Computed values

Sn₅SrTe₆ (No. 12); rev-vdW-DF2; average volume per atom 34.3 Å^3/atom
HgMgO₂ (No. 166); PBEsol+D3(BJ); second-order elastic constant C44 -0.07 GPa
CuPt-ordered AsGa₂P, +1% biaxial strain in the (0001) plane; GFN1-xTB (tight binding); average volume per atom 23.5 Å^3/atom
PtZnC4N4 (P42/mcm); DFT-HSE06; calculated smallest valence-to-conduction band gap at the same k-point 5.619 eV
AuPdZn (No. 107), +0.75% biaxial strain in the (001) plane; DFT (LDA); average volume per atom 14.5 Å^3/atom
AgAlCu₂ (No. 139); DFT (LDA); DOS near EF (about ±0.2 eV) 0.296 states/eV per atom; mean Fermi velocity ⟨vF⟩ 10.30 10⁵ m/s
BiCa₂HgN (No. 123); DFT-HSE06; DOS near EF (about ±0.2 eV) 0.205 states/eV per atom; Voigt–Reuss–Hill shear modulus 32.49 GPa; Young's modulus E in the Hill approximation 83.05 GPa; second-order elastic constant C11 109.9 GPa; second-order elastic constant C12 25.30 GPa; second-order elastic constant C13 48.54 GPa
BaLaZn2Si2 (P-3m1), +1% biaxial strain in the (0001) plane; DFT-PBEsol; DOS near EF (about ±0.2 eV) 0.633 states/eV per atom; E(ε) − E(0) 2.103 meV/atom; average in-plane stress (σxx + σyy)/2 (tensile > 0) 1.391 GPa
Hf2Zr3TaCu2 (I4mm); PET-OMat-S (machine-learned potential); transverse elastic wave velocity in the polycrystal 2.320 km s⁻¹; θD from the mean sound velocity 286.5 K
Sc₂TiZn (No. 123); DFT-r2SCAN; DOS near EF (about ±0.2 eV) 0.879 states/eV per atom; mean Fermi velocity ⟨vF⟩ 2.346 10⁵ m/s
HfI₆Li₂ (No. 162); HSE06+BSE; binding energy Eb of the lowest-energy direct exciton 0.788 eV; optical gap (lowest bright exciton) 2.423 eV
AlNi₅ (No. 65), -4.5% uniaxial strain along [001]; DFT-r2SCAN; cell length a 3.588 Å; b 10.71 Å; unit cell dimension c 3.346 Å; crystallographic density Dx 8.279 g/cc; mean distance to the closest neighbouring atom 2.432 Å; minimum distance from Ni to its nearest neighbors 2.423 Å
Ge₄SSe₂Te (No. 65); rSCAN (remark: doubtful: it includes the strain energy of another functional's geometry); formation enthalpy -0.09 eV/atom
AlCu₂GaS₂Se₂ (No. 5); MN12-SX; calculated smallest valence-to-conduction band gap at the same k-point 2.247 eV
Ba₃InN₃ (No. 176); PET-OMat-S+D3(BJ) (machine-learned potential); average volume per atom 24.2 Å^3/atom
ScInN2 (P4/nmm), -1.5% biaxial strain in the (001) plane; mTASK; calculated E_gap 1.33 eV
K (Im-3m); DFT-r2SCAN; electron-phonon resistivity at 300 K 3.6 μΩ-cm [experiment: resistivity 7.19 μΩ cm (bcc, 295 K)]
Pt2Au3 (R-3m), +2% biaxial strain in the (0001) plane, other dimensions held; DFT-PBEsol; DOS near EF (about ±0.2 eV) 0.486 states/eV per atom; E(ε) − E(0) 18.44 meV/atom; average in-plane stress (σxx + σyy)/2 (tensile > 0) 8.469 GPa
Br₂Cl₄CsInZn (No. 5); DFT-HSE06; max. Γ phonon freq. (computed cell) 268.1 cm^-1; mixing energy relative to CsZnInCl₆ and CsZnInBr₆ in the P312 structure -0.401 meV/atom
CaHfNa₂Te₄ (No. 10), at 4 GPa; DFT-r2SCAN (remark: without LO-TO splitting); top zone-centre optical mode 233 cm^-1
I₆Pb₂V (No. 12); DFT-r2SCAN (remark: doubtful: it includes the strain energy of another functional's geometry); formation enthalpy -0.94 eV/atom
Cd₃Mg₃Se₅Te (No. 156), -2.4% uniaxial strain along [0001]; DFT-PBEsol; calculated smallest valence-to-conduction band gap at the same k-point 0.561 eV
InMoTi₂ (No. 123); DFT-r2SCAN; average volume per atom 17.4 Å^3/atom
BMg₃N₃ (No. 123), -1.2% uniaxial strain along [001]; PET-OMat-S (machine-learned potential); E(ε) − E(0) 1.041 meV/atom; uniaxial tensile stress (negative in compression) -2.553 GPa
MgS₃Te₂Zn₄ (No. 44); DFT-HSE06; calculated E_gap 1.94 eV
half-Heusler AsCdNa; PET-MAD-S 1.6 (machine-learned potential); bulk modulus K 44 GPa
CSi (No. 156), -3% uniaxial strain along [11-20]; DFT-PBEsol; softest optical mode frequency at q = 0 (negative if unstable) 159.5 cm^-1
GeSi (No. 166), +1.5% biaxial strain in the (0001) plane; WC; E(ε) − E(0) 5.587 meV/atom; average in-plane stress (σxx + σyy)/2 (tensile > 0) 2.747 GPa
Ge₂Ta₂TiZr (No. 107); r2SCAN+SOC; formation enthalpy -0.60 eV/atom
Ba2RhTaO6 (Fm-3m); DFT-PBEsol; polycrystalline Poisson's ratio ν (Hill average) 0.269; longitudinal sound speed in the polycrystalline material 6.149 km s⁻¹; transverse elastic wave velocity in the polycrystal 3.457 km s⁻¹; θD from the mean sound velocity 487.1 K
BaNi2Sn2O7 (I4/mmm); rigid-ion Morse (force field) (remark: not the ground state); second-order elastic constant C44 90.83 GPa; polycrystalline Poisson's ratio ν (Hill average) 0.262; longitudinal sound speed in the polycrystalline material 6.381 km s⁻¹; transverse elastic wave velocity in the polycrystal 3.627 km s⁻¹; θD from the mean sound velocity 521.6 K
Al₃In₂P₅ (No. 160); DFT-r2SCAN; crystallographic density Dx 3.432 g/cc; mean distance to the closest neighbouring atom 2.400 Å; cell length a 3.991 Å; unit cell dimension c 48.99 Å; ⟨dNN⟩ (P site, 4-fold coordination) 2.448 Å